Tl3TeO3F3 (R3m) / r²SCAN + SOC / valence-band spin splitting 8 meV / spin splitting ΔCB 9 meV / spin-splitting coefficient α for conduction electrons 0.18 eV Å
V2RuGe (P21/m), 99Ru Mössbauer spectrum / r²SCAN / δ(Ru) relative to metallic Ru -0.26 mm/s / Ru quadrupole coupling constant -0.44 mm/s / principal component of the electric field gradient at the ruthenium site -5.64 ×10²¹ V/m² / Ru-site field-gradient asymmetry parameter 0.69
BeGeN2 (Pna21) / r²SCAN + SOC / valence-band spin splitting 0.00 meV / spin splitting ΔCB 0.00 meV
Ti2NbSb2 (Cmc21) / r²SCAN / calculated band gap in the presence of spin-orbit coupling 0.00 eV
C8H2O3Cl2 (C2/c) / r²SCAN+rVV10 / Cl 3p electron count per atom (filled states) 5.0 / chlorine 3p band centre (filled states only, valence band top at zero) -2.66 eV
RbK3Cd2H8 (P-3m1) / HSE / calculated Eg 4.1 eV
Ba2ScInSe5 (Cmc21) / r²SCAN+rVV10 / second-order elastic constant C11 89.2 GPa / second-order elastic constant C12 23.5 GPa / second-order elastic constant C13 32.4 GPa / second-order elastic constant C22 58.6 GPa / second-order elastic constant C23 29.2 GPa / second-order elastic constant C33 66.3 GPa
Pd5AgP2 (Immm) / r²SCAN / partial DOS of Pd 4d states at EF per eV and Pd atom 0.29 / partial DOS of Ag 4d states at EF per eV and Ag atom 0.041 / partial DOS of P 3p states at EF per eV and P atom 0.53